First-principles data

ordered Sr1.5Ca1.5Au2(001) slab [Amm2, no. 38], Au-terminated, with 2 Ca beneath by r²SCAN => work function 3.02 eV
Sc5Si3(10-11) slab [P6_3/mcm, no. 193], terminated by half a layer of Sc, with Si beneath by r²SCAN => work function 3.17 eV